Task: estimate the GGA-PBEsol result for S diffusion along the Σ27 (115)[1-10] symmetric tilt grain boundary in fcc Cu (remark: the same calculation in r2SCAN missed its lab check).
Answer: energy barrier for migration along [11̄0] of the pair formed by S on a Cu site and a Cu vacancy 0.60 eV, energy barrier for migration along [552̄] of the pair formed by S on a Cu site and a Cu vacancy 0.68 eV, migration activation energy Em of interstitial(cy) S parallel to [11̄0] 0.42 eV and migration activation energy Em of interstitial(cy) S parallel to [552̄] 1.38 eV